## Na3PN2O6 (Imm2)
DFT (r2SCAN) results
remark: doubtful: it includes the strain energy of another functional's geometry
energy of mixing from NaNO2 and NaPO2 in the Imm2 structure: 6.193 meV/atom